| compound | symmetry | functional | remark | result |
|---|---|---|---|---|
| Sc6NiIr5 | Cmmm | r2SCAN | - | density of states at the Fermi energy including spin-orbit interaction 0.29 per eV per atom; E_coh (SOC) 6.05 eV/atom |
| HfIrPtZn | F-43m | r2SCAN | - | plasma energy 5.80 eV; rms band velocity at the Fermi level 6.41 ×10⁵ m/s; resistivity–mean free path product (ρλ) 9.75 ×10⁻¹⁶ Ω m² |
| Rb2VI4Cl2 | C2/m | r²SCAN+U+rVV10 | - | average electron effective mass 4.70 m_e |
| CsRb3K2F6 | C2/m | r²SCAN shifted to the HSE06 gap | - | zero-frequency electronic refractive index 1.44; high-frequency relative permittivity 2.08; refractive index at 589 nm 1.45; optical anisotropy Δn in the long-wavelength limit 0.001; Δn at 589 nm 0.001; constringence 89 |
| RbTlCdO2 | C2/m | r²SCAN+rVV10 | - | effective electron mass at 3° to the a direction 0.38 m_e; electron effective mass along the b axis 0.39 m_e; me* (3° from c*) 1.2 m_e |
| K2PmPuTe4 | P2/m | r²SCAN+rVV10 shifted to the HSE06 gap | - | zero-frequency electronic refractive index 2.44; high-frequency relative permittivity 5.94; refractive index at 589 nm 2.75; optical anisotropy Δn in the long-wavelength limit 0.217; Δn at 589 nm 0.432; direct optical absorption onset E_onset at 1 μm⁻¹ 2.00 eV |
| VPO4·2H2O | P21/c | r²SCAN+U | - | net spin moment 0.17 Bohr magnetons per atom |
| Zr2Ni2Ge | C2/c | r2SCAN | - | imaginary dielectric function ε2 (interband only) at 0.5 eV 85; imaginary dielectric function ε2 (interband only) at 0.75 eV 55; imaginary dielectric function ε2 (interband only) at 1 eV 41; imaginary dielectric function ε2 (interband only) at 1.25 eV 32; imaginary dielectric function ε2 (interband only) at 1.5 eV 28; imaginary dielectric function ε2 (interband only) at 2 eV 17 |
| BaSrMg | I4mm | r2SCAN | - | Sr quadrupolar coupling constant CQ (absolute value) 8.38 MHz; maximum strontium nuclear quadrupole resonance (NQR) frequency 1.40 MHz; main component Vzz of the EFG tensor at Mg 0.20 ×10²¹ V/m²; quadrupole asymmetry parameter for magnesium 0.00; Mg quadrupolar coupling constant CQ (absolute value) 0.981 MHz; maximum magnesium nuclear quadrupole resonance (NQR) frequency 0.294 MHz |
| TiTa6C3S6 | C2/m | r2SCAN | metallic, and in good metals electrons carry most of the heat | ratio of bulk to shear moduli (K/G) 1.37; longitudinal sound velocity 5.15 km/s; transverse speed of sound 3.13 km/s; average speed of sound 3.46 km/s; Debye temperature TD 412 K; minimum lattice thermal conductivity 1.0 W m⁻¹ K⁻¹ |
| CsK2BiCl6 | C2/c | r²SCAN+rVV10 | - | main component Vzz of the EFG tensor at Cs 3.52 ×10²¹ V/m²; quadrupole asymmetry parameter for cesium 0.64; Cs quadrupolar coupling constant CQ (absolute value) 0.292 MHz; maximum cesium nuclear quadrupole resonance (NQR) frequency 0.060 MHz |
| YScRh2Ga4 | Amm2 | r2SCAN | - | yttrium 4d occupation number per atom 2.1; occupied Y 4d band center relative to the Fermi level -2.70 eV; scandium 3d occupation number per atom 1.7; occupied Sc 3d band center relative to the Fermi level -1.94 eV; rhodium 4d occupation number per atom 8.4; occupied Rh 4d band center relative to the Fermi level -2.57 eV |
| C25H32N2O7 | P1 | r²SCAN+rVV10 | - | dE_g/dP -98.4 meV/GPa; calculated volume deformation potential of the band gap aV 0.83 eV; calculated volume deformation potential of the minimum direct band gap 0.97 eV; bulk modulus 8.4 GPa |
| LaFe2Ga3 | Cmcm | r2SCAN | - | calculated electronic band gap 0.00 eV |
| Ni3Cu | P-6m2 | r2SCAN | - | shortest Ni–Ni bond length 2.46 Å; shortest Cu–Cu bond length 2.47 Å |
| Rb2Pd3PtO6 | R-3m | r2SCAN | - | rubidium 4p occupation number per atom 6.0; centre of gravity of the occupied Rb 4p states with respect to the top of the valence band -11.34 eV; palladium 4d occupation number per atom 8.6; centre of gravity of the occupied Pd 4d states with respect to the top of the valence band -2.54 eV; platinum 5d occupation number per atom 7.7; centre of gravity of the occupied Pt 5d states with respect to the top of the valence band -4.47 eV |